{"formula": "HfI4 adsorbed on the amorphous HfO2 surface carrying 6.7 OH per square nanometre", "case": "coverage 0.84 per nm², intact", "xc": "ωB97M-V//r2SCAN+rVV10", "remark": "not checked against measurements; one small patch, and a learned potential made the glass", "adsorption energy (negative if bound) [eV]": -3.24}
{"formula": "AlHF2 adsorbed on the W (110) facet", "xc": "rev-vdW-DF2", "remark": "this method missed its lab check", "adsorption energy (negative if bound) [eV]": -2.49, "formation energy (against Al(s), HF(g) and H2(g)) [eV]": -4.69}
{"formula": "F2-adsorbed α-quartz SiO2 (0001) surface, 9.7 geminal silanol groups/nm²", "case": "coverage 0.70 per nm², intact", "xc": "HSE06-D3//r2SCAN+rVV10", "remark": "the same calculation in r2SCAN+rVV10 missed its lab check; at best metastable, as a reacted form is lower in r2SCAN+rVV10", "adsorption energy (negative if bound) [eV]": -0.03}
{"formula": "SiH2(NHtBu)2 adsorbed on TiN(111), with a full layer of O in the places of the next N, and H on one O in three", "case": "coverage 0.62 per nm², intact", "xc": "rev-vdW-DF2", "remark": "not checked against measurements; an idealized termination", "adsorption energy (negative if bound) [eV]": -1.18}
{"formula": "RhCp(CO)2 adsorbed on Rh(111) precovered with 10.2 O per nm²", "case": "1.57 nm² cell", "xc": "rev-vdW-DF2", "remark": "this method missed its lab check on clean surfaces", "adsorption energy (negative if bound) [eV]": -2.29}
{"formula": "CO2 on the silicon-terminated IrSi(011) surface, Miller index referred to axes b < a < c", "xc": "RPBE//rev-vdW-DF2", "remark": "the same calculation in rev-vdW-DF2 missed its lab check", "adsorption energy (negative if bound) [eV]": -0.30, "formation energy (against H2O(g), CH4(g) and H2(g)) [eV]": 1.72}
{"formula": "Cl2 on an unsupported h-BN monolayer", "case": "coverage 0.74 per nm², intact", "xc": "rev-vdW-DF2//r2SCAN+rVV10", "remark": "not checked against measurements", "adsorption energy (negative if bound) [eV]": -0.25}
{"formula": "BCl3 precursor or reactant on an unpassivated β-Ga2O3(010) surface", "case": "coverage 0.73 per nm², intact", "xc": "r2SCAN+rVV10", "remark": "not checked against measurements; the surface is metastable, as it has a lower form; at best metastable, as a reacted form is lower in r2SCAN+rVV10", "adsorption energy (negative if bound) [eV]": -2.47}
{"formula": "SiF4 adsorbed on the Mo (321) facet", "xc": "rev-vdW-DF2", "remark": "this method missed its lab check", "adsorption energy (negative if bound) [eV]": -0.28, "formation energy (against HF(g), SiH4(g) and H2(g)) [eV]": -5.43}
{"formula": "SiCl3F adsorbed on Si-terminated MnP-type RhSi(011) (axes b < a < c)", "xc": "RPBE//rev-vdW-DF2", "remark": "the same calculation in rev-vdW-DF2 missed its lab check", "adsorption energy (negative if bound) [eV]": 0.27, "formation energy (against HF(g), SiH4(g), HCl(g) and H2(g)) [eV]": -2.95}
{"formula": "CH3C(O)CHCO adsorbed on Cu(111)", "xc": "optB88-vdW//rev-vdW-DF2", "remark": "the same calculation in rev-vdW-DF2 missed its lab check", "adsorption energy (negative if bound) [eV]": -1.01, "formation energy (against CH4(g), H2O(g) and H2(g)) [eV]": 5.16}
{"formula": "acetylacetone (enol) adsorbed on bare Ge(100), with buckled dimers (p(2×2))", "case": "coverage 0.78 per nm², intact", "xc": "RPA@PBEsol//r2SCAN+rVV10", "remark": "this method missed its lab check", "adsorption energy (negative if bound) [eV]": -1.22}
{"formula": "NH3 adsorbed on the Ir (211) facet", "xc": "optB88-vdW//rev-vdW-DF2", "remark": "the same calculation in rev-vdW-DF2 missed its lab check", "adsorption energy (negative if bound) [eV]": -1.43}
{"formula": "SiCl4/monolayer WSe2, freestanding", "case": "coverage 0.66 per nm², intact", "xc": "RPA+rSE@PBEsol//r2SCAN+rVV10", "remark": "not checked against measurements", "adsorption energy (negative if bound) [eV]": -0.37}
{"formula": "acetic acid adsorbed on diamond(100)-(2×1), with one H on each dimer atom", "case": "coverage 0.99 per nm², intact", "xc": "HSE06-D3//r2SCAN+rVV10", "remark": "not checked against measurements", "adsorption energy (negative if bound) [eV]": -0.27}
{"formula": "trifluoroacetylacetone (enol) adsorbed on Si(100)-(2×1), with one H on each dimer atom", "case": "coverage 0.85 per nm², intact", "xc": "HSE06-D3//r2SCAN+rVV10", "remark": "not checked against measurements; at best metastable, as a reacted form is lower in r2SCAN+rVV10", "adsorption energy (negative if bound) [eV]": -0.39}